DFT results

[PBEsol] Ce2S3 (cerium(III) sulfide) in Pnma, (0 1 0) surface plane, 7.9 Å film: work function = 3.59 eV [experimental value: Ce2S3 (phase not stated): work function = 3.95 eV (1700 K, thermionic emission)]
[HSE06] Na2TiO3, (001)-cut slab, about 8 Å thick, with Ag for the outermost Na: IP = 7.00 eV
[HSE03] La3FeC3 in Cmcm, (1 0 0) surface plane, 8.6 Å film (remark: doubtful: it includes the strain energy of another functional's geometry): surface energy σ = 1.26 J/m2
[MS-PBEl] Ti2In5 in P4/mbm, Nb_In center (site 2 of 2), 10% Nb: D(E) averaged from about 0.4 eV below to about 0.4 eV above EF = 0.737 states/eV per atom
[HSE06] BaZn2Ga6 in P4/mmm, H_i[0] center, 36-atom cell, from the pure elements (remark: doubtful: it includes the strain energy of another functional's geometry): E_f = 0.68 eV
[r²SCAN] CdSn4Te5 in I4, (110) surface, 13.9 Å film: average nearest-neighbour interatomic distance = 2.963 Å, film thickness measured between the outermost atomic centers = 12.17 Å, shortest interatomic distance = 2.887 Å
[PBEsol] Ni2Ru2Co4Si3Ge in Pm: volume = 11.3 Å^3/atom
[r²SCAN] ScGaAlN3 in P3m1, Hf substituting for Sc, 1 in 4: a-axis length = 3.021 Å, cell length c = 7.395 Å, average distance from the impurity site to the 6 nearest atoms = 2.192 Å, change in average atomic volume = 0.318 %